Within r²SCAN, an O vacancy holding one H (charge 0; as H on metal; the missing O was bonded to 2 In and 1 Ga; nearest metals Ga at 1.6 Å, In at 2.3 Å, In at 3.2 Å, Ga at 3.3 Å and In at 3.6 Å) in reduced-density amorphous InGaZnO4 (ρ = 4.75 g cm⁻³) (remark: not checked against measurements; a learned potential made the glass; this form is never the stable one in HSE06) is found to have a standard deviation of the whole ESR pattern from In, Ga and H hyperfine splittings of 802.8 mT, a standard deviation of the whole ESR pattern from In, Ga and H hyperfine splittings (without the nucleus that adds most) of 35.1 mT and a participation ratio of the spin (as a share of a cell of about 170 atoms) of 0.025.
Within HSE06 on r2SCAN geometries, an O vacancy (charge +1; the missing O was bonded to 1 In and 2 Zn; nearest metals Zn at 1.5 Å, In at 2.0 Å, Zn at 2.6 Å, Zn at 3.3 Å and Zn at 3.4 Å) in amorphous In-Ga-Zn oxide (In:Ga:Zn = 2:1:3) (remark: not checked against measurements; a learned potential made the glass; it may ionize in a larger cell; this form is never the stable one in HSE06) is found to have a standard deviation of the whole ESR pattern from In, Ga and H hyperfine splittings of 237.3 mT, a standard deviation of the whole ESR pattern from In, Ga and H hyperfine splittings (without the nucleus that adds most) of 15.8 mT and a participation ratio of the spin (as a share of a cell of about 160 atoms) of 0.045.
Within r²SCAN, an O vacancy (charge +1; the missing O was bonded to 3 Ga; nearest metals Ga at 1.8 Å, Ga at 2.0 Å, Ga at 2.5 Å, In at 3.4 Å and Ga at 3.9 Å) in amorphous In-Ga oxide (In:Ga = 1:1) (remark: not checked against measurements; a learned potential made the glass; it may ionize in a larger cell; this form is never the stable one in HSE06) is found to have a standard deviation of the whole ESR pattern from In, Ga and H hyperfine splittings of 125.1 mT, a standard deviation of the whole ESR pattern from In, Ga and H hyperfine splittings (without the nucleus that adds most) of 39.6 mT and a participation ratio of the spin (as a share of a cell of about 180 atoms) of 0.031.
An O vacancy holding one H (charge 0; as H on metal; the missing O was bonded to 3 In and 1 Zn; nearest metals Zn at 2.1 Å, In at 2.1 Å, In at 2.2 Å, In at 2.4 Å and In at 3.4 Å) in amorphous In-Zn mixed oxide with a molar In-to-Zn ratio of 5:1 was studied in LAK on r2SCAN geometries (remark: not checked against measurements; a learned potential made the glass; it may ionize in a larger cell; this form is never the stable one in HSE06), where its standard deviation of the whole ESR pattern from In, Ga and H hyperfine splittings equals 447.1 mT, its standard deviation of the whole ESR pattern from In, Ga and H hyperfine splittings (without the nucleus that adds most) equals 10.7 mT and its participation ratio of the spin (as a share of a cell of about 170 atoms) equals 0.035.
An O vacancy (charge +1; the missing O was bonded to 1 Ga and 3 Zn; nearest metals Ga at 1.8 Å, Zn at 1.9 Å, Zn at 2.1 Å, Zn at 2.6 Å and Zn at 3.3 Å) in non-crystalline In–Ga–Zn oxide with [In]:[Ga]:[Zn] = 1:3:6 was studied in r²SCAN (remark: not checked against measurements; a learned potential made the glass; this form is never the stable one in HSE06), where its standard deviation of the whole ESR pattern from In, Ga and H hyperfine splittings equals 23.3 mT, its standard deviation of the whole ESR pattern from In, Ga and H hyperfine splittings (without the nucleus that adds most) equals 2.4 mT and its participation ratio of the spin (as a share of a cell of about 150 atoms) equals 0.077.
An O vacancy (charge +1; the missing O was bonded to 2 In and 2 Ga; nearest metals Ga at 1.8 Å, In at 2.1 Å, In at 2.2 Å, Ga at 2.5 Å and Ga at 3.8 Å) in amorphous In-Ga mixed oxide with a molar In-to-Ga ratio of 1:2 was studied in LAK on r2SCAN geometries (remark: not checked against measurements; a learned potential made the glass; this form is never the stable one in HSE06), where its standard deviation of the whole ESR pattern from In, Ga and H hyperfine splittings equals 65.4 mT, its standard deviation of the whole ESR pattern from In, Ga and H hyperfine splittings (without the nucleus that adds most) equals 23.4 mT and its participation ratio of the spin (as a share of a cell of about 180 atoms) equals 0.044.
An O vacancy (charge +1; the missing O was bonded to 1 Ga and 2 Zn; nearest metals Zn at 1.7 Å, Zn at 1.8 Å, Ga at 2.5 Å, Zn at 2.7 Å and Zn at 2.8 Å) in amorphous Ga-Zn mixed oxide with a molar Ga-to-Zn ratio of 1:5 was studied in r²SCAN (remark: not checked against measurements; a learned potential made the glass; this form is never the stable one in HSE06), where its standard deviation of the whole ESR pattern from In, Ga and H hyperfine splittings equals 0.5 mT, its standard deviation of the whole ESR pattern from In, Ga and H hyperfine splittings (without the nucleus that adds most) equals 0.4 mT and its participation ratio of the spin (as a share of a cell of about 150 atoms) equals 0.061.
Within r²SCAN, an O vacancy (charge +1; the missing O was bonded to 2 Ga and 1 Zn; nearest metals Ga at 1.5 Å, Ga at 1.8 Å, Zn at 2.0 Å, In at 3.2 Å and Zn at 3.2 Å) in non-crystalline In–Ga–Zn oxide with [In]:[Ga]:[Zn] = 1:1:2 (remark: not checked against measurements; a learned potential made the glass; the structure isn't a minimum in HSE06; this form is never the stable one in HSE06) is found to have a standard deviation of the whole ESR pattern from In, Ga and H hyperfine splittings of 49.1 mT, a standard deviation of the whole ESR pattern from In, Ga and H hyperfine splittings (without the nucleus that adds most) of 16.7 mT and a participation ratio of the spin (as a share of a cell of about 160 atoms) of 0.057.
An O vacancy (charge +1; the missing O was bonded to 2 Ga and 1 Zn; nearest metals Ga at 1.9 Å, Zn at 2.0 Å, Ga at 2.2 Å, Ga at 3.2 Å and Ga at 3.5 Å) in amorphous Ga-Zn mixed oxide with a molar Ga-to-Zn ratio of 2:1 was studied in HSE06 on r2SCAN geometries (remark: not checked against measurements; a learned potential made the glass; this form is never the stable one in HSE06), where its standard deviation of the whole ESR pattern from In, Ga and H hyperfine splittings equals 112.2 mT, its standard deviation of the whole ESR pattern from In, Ga and H hyperfine splittings (without the nucleus that adds most) equals 2.6 mT and its participation ratio of the spin (as a share of a cell of about 170 atoms) equals 0.025.
An O vacancy holding one H (charge 0; as H on metal; the missing O was bonded to 3 In and 1 Ga; nearest metals In at 2.2 Å, Ga at 2.5 Å, In at 2.7 Å, In at 2.9 Å and Zn at 3.4 Å) in non-crystalline In–Ga–Zn oxide with [In]:[Ga]:[Zn] = 5:1:6 was studied in r²SCAN (remark: not checked against measurements; a learned potential made the glass; it may ionize in a larger cell; this form is never the stable one in HSE06), where its standard deviation of the whole ESR pattern from In, Ga and H hyperfine splittings equals 52.9 mT, its standard deviation of the whole ESR pattern from In, Ga and H hyperfine splittings (without the nucleus that adds most) equals 22.5 mT and its participation ratio of the spin (as a share of a cell of about 160 atoms) equals 0.061.
Interstitial H (charge 0; with a neutral H atom or a hole on O) in amorphous Ga-Zn mixed oxide with a molar Ga-to-Zn ratio of 5:1 was studied in LAK on r2SCAN geometries (remark: not checked against measurements; a learned potential made the glass; such forms are almost never the stable ones), where its standard deviation of the whole ESR pattern from In, Ga and H hyperfine splittings (mean over 5 sites) equals 20.9 mT, its standard deviation of the whole ESR pattern from In, Ga and H hyperfine splittings (lowest of 5 sites) equals 19.7 mT, its standard deviation of the whole ESR pattern from In, Ga and H hyperfine splittings (highest of 5 sites) equals 21.5 mT and its scatter (1σ) of the standard deviation of the whole ESR pattern from In, Ga and H hyperfine splittings (over 5 sites) equals 0.7 mT.
An O vacancy (charge +1; the missing O was bonded to 1 In, 1 Ga and 2 Zn; nearest metals Ga at 1.6 Å, Zn at 1.9 Å, Zn at 2.3 Å, In at 2.7 Å and Ga at 3.5 Å) in amorphous In-Ga-Zn oxide (In:Ga:Zn = 1:3:2) was studied in HSE06 on r2SCAN geometries (remark: not checked against measurements; a learned potential made the glass; this form is never the stable one in HSE06), where its standard deviation of the whole ESR pattern from In, Ga and H hyperfine splittings equals 112.6 mT, its standard deviation of the whole ESR pattern from In, Ga and H hyperfine splittings (without the nucleus that adds most) equals 6.2 mT and its participation ratio of the spin (as a share of a cell of about 170 atoms) equals 0.028.
Within HSE06 on r2SCAN geometries, an O vacancy holding one H (charge 0; as H on metal; the missing O was bonded to 2 In, 1 Ga and 1 Zn; nearest metals In at 1.9 Å, In at 2.0 Å, In at 2.6 Å, In at 2.8 Å and Ga at 3.4 Å) in non-crystalline In–Ga–Zn oxide with [In]:[Ga]:[Zn] = 2:3:1 (remark: not checked against measurements; a learned potential made the glass; this form is never the stable one in HSE06) is found to have a standard deviation of the whole ESR pattern from In, Ga and H hyperfine splittings of 228.7 mT, a standard deviation of the whole ESR pattern from In, Ga and H hyperfine splittings (without the nucleus that adds most) of 86.1 mT and a participation ratio of the spin (as a share of a cell of about 170 atoms) of 0.049.
An O vacancy (charge +1; the missing O was bonded to 4 Zn; nearest metals Zn at 1.9 Å, Zn at 2.1 Å, Zn at 2.3 Å, Zn at 2.4 Å and Zn at 3.4 Å) in amorphous In-Zn oxide (In:Zn = 1:3) was studied in HSE06 on r2SCAN geometries (remark: not checked against measurements; a learned potential made the glass; the structure isn't a minimum in HSE06; it may ionize in a larger cell; this form is never the stable one in HSE06), where its standard deviation of the whole ESR pattern from In, Ga and H hyperfine splittings equals 10.9 mT, its standard deviation of the whole ESR pattern from In, Ga and H hyperfine splittings (without the nucleus that adds most) equals 7.8 mT and its participation ratio of the spin (as a share of a cell of about 150 atoms) equals 0.081.
Interstitial H (charge 0; as H on metal; nearest metals Zn at 1.7 Å, In at 2.0 Å, Zn at 3.1 Å, In at 3.2 Å and Ga at 3.3 Å) in non-crystalline In–Ga–Zn oxide with [In]:[Ga]:[Zn] = 2:1:2 was studied in LAK on r2SCAN geometries (remark: not checked against measurements; a learned potential made the glass; the structure isn't a minimum in HSE06; this form is never the stable one in HSE06), where its standard deviation of the whole ESR pattern from In, Ga and H hyperfine splittings equals 20.8 mT, its standard deviation of the whole ESR pattern from In, Ga and H hyperfine splittings (without the nucleus that adds most) equals 17.4 mT and its participation ratio of the spin (as a share of a cell of about 160 atoms) equals 0.054.
An O vacancy (charge +1; the missing O was bonded to 3 In; nearest metals In at 2.0 Å, In at 2.0 Å, In at 2.2 Å, Ga at 3.5 Å and Zn at 3.7 Å) in non-crystalline In–Ga–Zn oxide with [In]:[Ga]:[Zn] = 3:1:2 was studied in r²SCAN (remark: not checked against measurements; a learned potential made the glass; this form is never the stable one in HSE06), where its standard deviation of the whole ESR pattern from In, Ga and H hyperfine splittings equals 203.8 mT, its standard deviation of the whole ESR pattern from In, Ga and H hyperfine splittings (without the nucleus that adds most) equals 93.3 mT and its participation ratio of the spin (as a share of a cell of about 170 atoms) equals 0.082.
Within r²SCAN, an O vacancy (charge +1; the missing O was bonded to 4 Zn; nearest metals Zn at 1.9 Å, Zn at 1.9 Å, Zn at 2.0 Å, Zn at 2.1 Å and Zn at 3.5 Å) in amorphous In-Zn mixed oxide with a molar In-to-Zn ratio of 1:5 (remark: not checked against measurements; a learned potential made the glass; it may ionize in a larger cell; this form is never the stable one in HSE06) is found to have a standard deviation of the whole ESR pattern from In, Ga and H hyperfine splittings of 9.7 mT, a standard deviation of the whole ESR pattern from In, Ga and H hyperfine splittings (without the nucleus that adds most) of 8.0 mT and a participation ratio of the spin (as a share of a cell of about 150 atoms) of 0.113.
Within LAK on r2SCAN geometries, an O vacancy (charge +1; the missing O was bonded to 1 Ga and 3 Zn; nearest metals Ga at 1.6 Å, Zn at 2.0 Å, Zn at 2.2 Å, Zn at 2.3 Å and Zn at 3.2 Å) in amorphous Ga-Zn mixed oxide with a molar Ga-to-Zn ratio of 1:2 (remark: not checked against measurements; a learned potential made the glass; this form is never the stable one in HSE06) is found to have a standard deviation of the whole ESR pattern from In, Ga and H hyperfine splittings of 69.4 mT, a standard deviation of the whole ESR pattern from In, Ga and H hyperfine splittings (without the nucleus that adds most) of 4.0 mT and a participation ratio of the spin (as a share of a cell of about 160 atoms) of 0.046.
An O vacancy holding two H (charge +1; as one H on metal and a hydroxyl; the missing O was bonded to 3 Ga; nearest metals Ga at 2.0 Å, Ga at 2.2 Å, Ga at 2.6 Å, Ga at 2.7 Å and Ga at 2.9 Å) in amorphous Ga2O3 was studied in r²SCAN (remark: not checked against measurements; a learned potential made the glass; this form is never the stable one in HSE06), where its standard deviation of the whole ESR pattern from In, Ga and H hyperfine splittings equals 115.1 mT, its standard deviation of the whole ESR pattern from In, Ga and H hyperfine splittings (without the nucleus that adds most) equals 10.5 mT and its participation ratio of the spin (as a share of a cell of about 180 atoms) equals 0.025.
An O vacancy (charge +1; the missing O was bonded to 3 In and 1 Zn; nearest metals In at 1.8 Å, In at 2.2 Å, Zn at 2.2 Å, In at 2.8 Å and In at 3.6 Å) in amorphous In-Zn oxide (In:Zn = 2:1) was studied in r²SCAN (remark: not checked against measurements; a learned potential made the glass; it may ionize in a larger cell; this form is never the stable one in HSE06), where its standard deviation of the whole ESR pattern from In, Ga and H hyperfine splittings equals 374.2 mT, its standard deviation of the whole ESR pattern from In, Ga and H hyperfine splittings (without the nucleus that adds most) equals 42.2 mT and its participation ratio of the spin (as a share of a cell of about 170 atoms) equals 0.064.
Interstitial H (charge 0; with a neutral H atom or a hole on O) in amorphous In-Zn mixed oxide with a molar In-to-Zn ratio of 1:2 was studied in HSE06 on r2SCAN geometries (remark: not checked against measurements; a learned potential made the glass; such forms are almost never the stable ones; some sites aren't minima in HSE06; most sites ionize in HSE06), where its standard deviation of the whole ESR pattern from In, Ga and H hyperfine splittings (mean over 12 sites) equals 21.4 mT, its standard deviation of the whole ESR pattern from In, Ga and H hyperfine splittings (lowest of 12 sites) equals 13.6 mT, its standard deviation of the whole ESR pattern from In, Ga and H hyperfine splittings (highest of 12 sites) equals 33.4 mT and its scatter (1σ) of the standard deviation of the whole ESR pattern from In, Ga and H hyperfine splittings (over 12 sites) equals 6.5 mT.
Within r²SCAN, an O vacancy holding one H (charge 0; as H on metal; the missing O was bonded to 1 Ga and 3 Zn; nearest metals Zn at 1.7 Å, Zn at 2.0 Å, Ga at 2.2 Å, Zn at 2.3 Å and Ga at 3.3 Å) in amorphous Ga-Zn oxide (Ga:Zn = 1:1) (remark: not checked against measurements; a learned potential made the glass; this form is never the stable one in HSE06) is found to have a standard deviation of the whole ESR pattern from In, Ga and H hyperfine splittings of 82.0 mT, a standard deviation of the whole ESR pattern from In, Ga and H hyperfine splittings (without the nucleus that adds most) of 0.9 mT and a participation ratio of the spin (as a share of a cell of about 160 atoms) of 0.040.
Within r²SCAN, an O vacancy (charge +1; the missing O was bonded to 1 In, 1 Ga and 1 Zn; nearest metals Zn at 2.1 Å, In at 2.4 Å, Ga at 2.4 Å, Ga at 2.6 Å and Zn at 3.2 Å) in non-crystalline In–Ga–Zn oxide with [In]:[Ga]:[Zn] = 3:2:1 (remark: not checked against measurements; a learned potential made the glass; this form is never the stable one in HSE06) is found to have a standard deviation of the whole ESR pattern from In, Ga and H hyperfine splittings of 131.3 mT, a standard deviation of the whole ESR pattern from In, Ga and H hyperfine splittings (without the nucleus that adds most) of 49.1 mT and a participation ratio of the spin (as a share of a cell of about 170 atoms) of 0.051.